First-principles data

compound  space group  functional  formation enthalpy [eV/atom]
YNbO4  P2/c  DFT (PBEsol)  -3.26